Calculated properties

SrMgZnSb₂O₈ (P3, #143) was studied in HSE06, where its ΔH_f equals -1.84 eV per atom.
Within HSE06+D3(BJ), ordered Nb₂Se₀.₅S₀.₅ (Imma, #74) is found to have a ΔH_f of -0.77 eV per atom.
InAl₄As₄Sb (R3m, #160) was studied in r²SCAN+SOC (remark: doubtful: it includes the strain energy of another functional's geometry), where its ΔH_f equals -0.48 eV per atom.
Within vdW-DF-cx, Sn₂AsTe (R3m, #160) (remark: doubtful: it includes the strain energy of another functional's geometry) is found to have a ΔH_f of -0.14 eV per atom.
Ir5Al6 (Immm) was studied in SOGGA (remark: doubtful: it includes the strain energy of another functional's geometry), where its ΔH_f equals -0.85 eV per atom.
Co3Ni3Cu (R3m) was studied in PBEsol, where its ΔH_f equals 0.02 eV per atom.
LaY₃Co₂In₂ (Cm, #8) was studied in PBEsol, where its ΔH_f equals -0.29 eV per atom.
TlMnVCl₆ (P312, #149) was studied in r2SCAN, where its ΔH_f equals -1.52 eV per atom.
AgAu₂Sn (Cmc2₁, #36) was studied in PBEsol, where its ΔH_f equals -0.03 eV per atom.
MgRh₄Se₈ (F4̄3m, #216) was studied in r²SCAN+SOC (remark: doubtful: it includes the strain energy of another functional's geometry), where its ΔH_f equals -0.58 eV per atom.
Within mBEEF, BeAs₂ (C2/c, #15) is found to have a ΔH_f of -0.29 eV per atom.
Mn₂Zn₅ (C2/c, #15) was studied in HSE06 (remark: not the ground state; doubtful: it includes the strain energy of another functional's geometry), where its ΔH_f equals 0.00 eV per atom.
TaVP₂O₁₀ (P4mm, #99) was studied in optB88-vdW, where its ΔH_f equals -2.62 eV per atom.
Within r2SCAN, MgCdHf₂Ti₂O₁₀ (Cm, #8) is found to have a ΔH_f of -3.24 eV per atom.
Ta₁₀CoIr (C2/m, #12) was studied in SevenNet-l3i5 (machine-learned potential), where its ΔH_f equals -0.10 eV per atom.
Within PBEsol, AlGa₅P₂As₄ (C2/m, #12) is found to have a ΔH_f of -0.09 eV per atom.
Ca3ZnTa4N4O8 (P-42m) was studied in LDA (remark: doubtful: it includes the strain energy of another functional's geometry), where its ΔH_f equals -2.47 eV per atom.
Within LDA, CrMoAs₂ (Pmc2₁, #26) (remark: doubtful: it includes the strain energy of another functional's geometry) is found to have a ΔH_f of -0.22 eV per atom.
Within PBEsol, CaB₂SiO₆ (R3̄, #148) is found to have a ΔH_f of -2.80 eV per atom.
Within PET-OMat-S (machine-learned potential), RuWNiCuAl₄ (Fmm2, #42) is found to have a ΔH_f of -0.35 eV per atom.
Within PBEsol, Zr₃TiNb₂Sn₂Pb (Amm2, #38) is found to have a ΔH_f of -0.27 eV per atom.
Within PET-OMAD-S (machine-learned potential), MgHf₂Ir₃ (P4/mmm, #123) (remark: doubtful: it relaxed to a cell whose proportions differ from the given one's by over 8%) is found to have a ΔH_f of -0.81 eV per atom.
Y₂S₃ (Pnma, #62) was studied in PBEsol (remark: doubtful: it includes the strain energy of another functional's geometry), where its ΔH_f equals -2.35 eV per atom. Experimentally, Y2S3 (P21/m) has a formation enthalpy of -1180 kJ/mol, or -2.446 eV/atom (298 K).
A freestanding sheet of CuNb₂Se₆ (C2/m, #12) (1L) was studied in vdW-DF-cx (remark: doubtful: it includes the strain energy of another functional's geometry), where its ΔH_f equals -0.51 eV per atom.